- Zn2SnO4 in P4122, Pt on Sn's site: DFT-r2SCAN Bader charge of the Pt atom in charge state +2 1.74 e, Bader charge of the Pt atom in charge state +1 1.72 e, Bader charge of the Pt atom in charge state 0 1.57 e
- α-cristobalite SiO2(101) with 4.9 Q³ silanols/nm², adsorbed product of the step O-H* + B(OEt)3 → O-B(OEt)2* + EtOH, surface coverage 0.61 nm⁻²: r2SCAN on r2SCAN+rVV10 geometries (remark: the product may have lower forms) ΔE_vac (adsorbate-covered minus adsorbate-free surface) -0.28 eV
- hydroxylated m-HfO2(-111) slab, 2.3 OH nm⁻² terminal and 2.3 OH nm⁻² bridging, after exchanging 4.6 OH per nm² for F, one impact of a neutral 25 eV Ar atom, normal incidence, impact parameter 1.81 Å to O (0.2 Å below the top) and 0.91 Å to another O (1.0 Å below the top), slab at 0 K, depths below the host's highest atom, negative above it: r2SCAN molecular dynamics (remark: one trajectory, not a mean) ΔPE at 1.2 fs -0.03 eV, ΔPE at 7.1 fs -0.05 eV, ΔPE at 13 fs 0.04 eV, ΔPE at 18.9 fs 0.85 eV, ΔPE at 24.9 fs 4.70 eV, ΔPE at 32.8 fs 14.63 eV
- non-crystalline Ga-Zn oxide of metal composition Ga:Zn = 1:1, Ga atom (bonded to 5 O; to 4 O without the defect; 2.78 Å from the defect) at interstitial H (charge +1; as a hydroxyl; nearest metals Zn at 2.2 Å, Zn at 2.5 Å, Ga at 2.7 Å, Zn at 2.7 Å and Ga at 2.8 Å): DFT-r2SCAN (remark: such values missed their lab check; a learned potential made the glass; includes a lasting rearrangement of the glass) nuclear quadrupole coupling constant C_Q of ⁷¹Ga 11.0 MHz, EFG tensor asymmetry 0.44
- ordered Hf0.5Zr0.5O2 in Pc, #7, pair made of Zr-site Al and Hf-site Sc, polar orthorhombic phase, Hf and Zr in alternate (001) planes, charge -1, spin 1/2, about C1 symmetry, nucleus: Al with 6 O at 1.92 to 2.00 Å, part of the defect, 1.94 Å from the atom with the most spin: DFT-HSE06 (remark: this charge is never the stable one; the isotropic part lacks core polarization) a_iso(²⁷Al) -25.4 MHz, axial part b of the aluminum-27 hyperfine interaction (A∥ = A_iso + 2b) 1.03 MHz
- one V atom on free-standing monolayer 1H-MoTe2 with one Te vacancy in the upper face: r2SCAN+rVV10 (remark: this method missed its lab check) −ΔE_ads at the most stable site, relative to the free atom 4.49 eV, formation energy at the most stable site, referenced to bulk V 0.43 eV, energy at the most stable site relative to an adatom on the pristine sheet -2.64 eV
- amorphous In-Zn oxide (In:Zn = 1:2), In atom (with a share of the trapped electrons; neighbours O at 2.18, 2.18 and 2.24 Å; nearest metal Zn at 2.56 Å; 1.91 Å from the defect) at an O vacancy holding one H (charge -1; as H on metal; the missing O was bonded to 2 In and 2 Zn; nearest metals Zn at 1.9 Å, In at 1.9 Å, Zn at 2.4 Å, In at 2.6 Å and Zn at 3.0 Å): DFT-r2SCAN (remark: such values missed their lab check, which had only other elements; a learned potential made the glass; it may ionize in a larger cell; metals trap two of the electrons, and in HSE06 such forms are almost never as stable as charge +1) C_Q (e²qQ/h) of ¹¹⁵In 418 MHz, EFG tensor asymmetry 0.50
- amorphous In-Ga-Zn oxide (In:Ga:Zn = 1:3:6), O atom (bonded to 1 Ga and 2 Zn; 3.44 Å from the defect) at interstitial H (charge -1; as H on metal; nearest metals Zn at 1.7 Å, Ga at 1.7 Å, Zn at 2.5 Å, Zn at 2.9 Å and Zn at 3.1 Å): LAK on r2SCAN geometries (remark: such values missed their lab check; a learned potential made the glass; usually not the lowest form at this charge; the sign means little, as η is near 1) C_Q(¹⁷O) 2.52 MHz